{"formula": "CrO2Cl2 + AlH(CH3)2 → CrH(O)2Cl + Al(CH3)2Cl ligand-exchange transition state in the gas phase", "case": "2-step reaction in the singlet state, step 1", "xc": "ωB97X-D3(BJ)", "magnitude of the imaginary frequency [cm-1]": 55, "total Hirshfeld charge on the first reactant's atoms [e]": 0.16}
{"formula": "transition state of the gas-phase ligand exchange WH2Cp2 + SiH3N(CH3)2 → WH(N(CH3)2)Cp2 + SiH4", "case": "S = 0 pathway", "xc": "ωB97X-D3(BJ)", "magnitude of the imaginary frequency [cm-1]": 508, "W-Si distance (additional bond between the two reactants) [Å]": 3.46, "W-Si Mayer bond order (additional bond between the two reactants)": 0.19, "total Hirshfeld charge on the first reactant's atoms [e]": 0.32}
{"formula": "transition state of the gas-phase reaction Ru(cyclo[CHCHCHCHN])(EtCp) + SiF(OSiH3)3 → Ru(cyclo[CHCHCHCHN])F + Si(OSiH3)3(cyclo[C(CH2CH3)CHCHCHCH])", "case": "singlet path; second reactant: a molecular model of a fluoride; surface modeled: silica", "xc": "ωB97X-D3(BJ)", "magnitude of the imaginary frequency [cm-1]": 116, "total Hirshfeld charge on the first reactant's atoms [e]": 0.48}
{"formula": "fourth transition state in the aqueous oxidation of the In-N bond of In(OH)2(H2O)-NH2 (a cluster model of InN) by Br2", "case": "3 further explicit waters, etchant at 1 mol/L, multistep oxidation; at this point: In-N breaks", "xc": "B3LYP-D4/C-PCM", "magnitude of the imaginary frequency [cm-1]": 104}
{"formula": "transition state of the gas-phase protolysis Pt(CH3)2CpF + HF → Pt(CH3)CpF2 + CH4", "case": "S = 0 pathway", "xc": "ωB97X-D3(BJ)", "magnitude of the imaginary frequency [cm-1]": 668, "Pt-H distance (additional bond between the two reactants) [Å]": 1.82, "Pt-H Mayer bond order (additional bond between the two reactants)": 0.16, "total Hirshfeld charge on the first reactant's atoms [e]": 0.25}
{"formula": "gas-phase abstraction TS connecting the reactants Ga(CH3)3 + NH2 to the products Ga(CH2)(CH3)2 + NH3", "case": "doublet pathway", "xc": "ωB97X-D3(BJ)", "magnitude of the imaginary frequency [cm-1]": 1580, "Ga-N distance (additional bond between the two reactants) [Å]": 2.01, "Ga-N Mayer bond order (additional bond between the two reactants)": 0.66, "total Hirshfeld charge on the first reactant's atoms [e]": 0.10, "net spin population on the first reactant's atoms": 0.94}
{"formula": "transition state of the gas-phase ligand exchange NiCp(NO) + AlH3 → NiH(NO) + AlH2Cp", "case": "2-step reaction in the singlet state, step 1", "xc": "ωB97X-D3(BJ)", "remark": "spin-contaminated", "magnitude of the imaginary frequency [cm-1]": 109, "Ni-Al distance (additional bond between the two reactants) [Å]": 2.80, "Ni-Al Mayer bond order (additional bond between the two reactants)": 0.14, "total Hirshfeld charge on the first reactant's atoms [e]": 0.20, "magnitude of the net spin population on the first reactant's atoms": 0.01}
{"formula": "VCl4 + SiH2Cl2 → VHCl3 + SiHCl3 ligand-exchange transition state in the gas phase", "case": "doublet pathway", "xc": "ωB97X-D3(BJ)", "magnitude of the imaginary frequency [cm-1]": 84, "V-Si distance (additional bond between the two reactants) [Å]": 3.02, "V-Si Mayer bond order (additional bond between the two reactants)": 0.22, "total Hirshfeld charge on the first reactant's atoms [e]": 0.05, "net spin population on the first reactant's atoms": 1.01}